Simulation summary

We ran transition-state theory on PBEsol with r2SCAN+rVV10's prefactor on the isolated Sb adatom on Cu(111) at an A step (square microfacet) (remark: the same calculation in r2SCAN+rVV10 missed its lab check on barriers) and found that its per-path rate constant for interlayer hopping down the step at 25 °C is 7.6 s⁻¹, its per-path rate constant for interlayer hopping down the step at 100 °C is 1400 s⁻¹, its per-path rate constant for interlayer hopping down the step at 250 °C is 530000 s⁻¹ and its per-path rate constant for interlayer hopping down the step at 400 °C is 1.4e+07 s⁻¹.